{"formula": "ErFeC2", "sg": "Amm2", "xc": "r²SCAN", "worst-axis resistivity scaling figure of merit ρ0 × λ [×10⁻¹⁶ Ω m²]": 25.3}
{"formula": "ZrTiCu₂Ge₄ (zirconium titanium copper germanide)", "sg": "P4mm", "xc": "r²SCAN", "worst-axis resistivity scaling figure of merit ρ0 × λ [×10⁻¹⁶ Ω m²]": 20.6}
{"formula": "intermetallic Zr₁₂Zn₃Al", "sg": "P4/mmm", "xc": "r²SCAN", "worst-axis resistivity scaling figure of merit ρ0 × λ [×10⁻¹⁶ Ω m²]": 16.7}
{"formula": "intermetallic Mn₃RuPt₁₂", "sg": "P4/mmm", "xc": "r²SCAN", "worst-axis resistivity scaling figure of merit ρ0 × λ [×10⁻¹⁶ Ω m²]": 13.0, "spin polarization P of the electric current [%]": 31}
{"formula": "Y₆IrSe₅ (yttrium iridium selenide)", "sg": "C2/m", "xc": "r²SCAN", "worst-axis resistivity scaling figure of merit ρ0 × λ [×10⁻¹⁶ Ω m²]": 50.4}
{"formula": "Sc₄Mo₂Zn₃C₃ (scandium molybdenum zinc carbide)", "sg": "C2/c", "xc": "r²SCAN", "worst-axis resistivity scaling figure of merit ρ0 × λ [×10⁻¹⁶ Ω m²]": 31.3}
{"formula": "intermetallic Sr₇Ca", "sg": "P6̄m2", "xc": "r²SCAN", "worst-axis resistivity scaling figure of merit ρ0 × λ [×10⁻¹⁶ Ω m²]": 165}
{"formula": "ZnAu₂GeTe₄", "sg": "I4̄2m", "xc": "r2SCAN+rVV10", "worst-axis resistivity scaling figure of merit ρ0 × λ [×10⁻¹⁶ Ω m²]": 147}
{"formula": "La₃Ag₄Si₄ (lanthanum silver silicide)", "sg": "Immm", "xc": "r²SCAN", "worst-axis resistivity scaling figure of merit ρ0 × λ [×10⁻¹⁶ Ω m²]": 61.7}
{"formula": "Hf6TiIn", "sg": "P4/mmm", "xc": "r²SCAN", "worst-axis resistivity scaling figure of merit ρ0 × λ [×10⁻¹⁶ Ω m²]": 21.9}
{"formula": "Ti₂Mo₂C₃ (titanium molybdenum carbide)", "sg": "C2/m", "xc": "r²SCAN", "worst-axis resistivity scaling figure of merit ρ0 × λ [×10⁻¹⁶ Ω m²]": 22.7}
{"formula": "Sc8CuAg2", "sg": "C2/m", "xc": "r²SCAN", "worst-axis resistivity scaling figure of merit ρ0 × λ [×10⁻¹⁶ Ω m²]": 71.5}
{"formula": "intermetallic Mg₅In₄Sn", "sg": "P4/mmm", "xc": "r²SCAN", "worst-axis resistivity scaling figure of merit ρ0 × λ [×10⁻¹⁶ Ω m²]": 11.8}
{"formula": "CoRu3Ga4", "sg": "P4/mmm", "xc": "r²SCAN", "worst-axis resistivity scaling figure of merit ρ0 × λ [×10⁻¹⁶ Ω m²]": 15.3}
{"formula": "intermetallic Y₆NiIn₂", "sg": "P6̄2m", "xc": "r²SCAN", "worst-axis resistivity scaling figure of merit ρ0 × λ [×10⁻¹⁶ Ω m²]": 59.9, "spin polarization P of the electric current [%]": 9}
{"formula": "Pt7InSi2", "sg": "I4/mmm", "xc": "r²SCAN", "worst-axis resistivity scaling figure of merit ρ0 × λ [×10⁻¹⁶ Ω m²]": 19.9}
{"formula": "Cs₆AuH₄ (cesium gold hydride)", "sg": "Cmcm", "xc": "r2SCAN+rVV10", "worst-axis resistivity scaling figure of merit ρ0 × λ [×10⁻¹⁶ Ω m²]": 155}
{"formula": "YNb2Co9", "sg": "R-3m", "xc": "r²SCAN", "worst-axis resistivity scaling figure of merit ρ0 × λ [×10⁻¹⁶ Ω m²]": 20.0, "spin polarization P of the electric current [%]": 28}
{"formula": "Mg2Ru5B4", "sg": "Pbam", "xc": "r²SCAN", "worst-axis resistivity scaling figure of merit ρ0 × λ [×10⁻¹⁶ Ω m²]": 31.4}
{"formula": "Ca₆CuSb₂ (calcium copper antimonide)", "sg": "P6̄2m", "xc": "r2SCAN+rVV10", "worst-axis resistivity scaling figure of merit ρ0 × λ [×10⁻¹⁶ Ω m²]": 811}
{"formula": "Sr2Au3InGa4", "sg": "P-4m2", "xc": "r²SCAN", "worst-axis resistivity scaling figure of merit ρ0 × λ [×10⁻¹⁶ Ω m²]": 26.3}
{"formula": "La₅PS₄", "sg": "I4/mmm", "xc": "r2SCAN+rVV10", "worst-axis resistivity scaling figure of merit ρ0 × λ [×10⁻¹⁶ Ω m²]": 19.1}
{"formula": "intermetallic AgZn₁₄Al", "sg": "Amm2", "xc": "r²SCAN", "worst-axis resistivity scaling figure of merit ρ0 × λ [×10⁻¹⁶ Ω m²]": 13.3}
{"formula": "intermetallic Ca₂Pt₃Au₄", "sg": "Fmmm", "xc": "r²SCAN", "worst-axis resistivity scaling figure of merit ρ0 × λ [×10⁻¹⁶ Ω m²]": 24.3}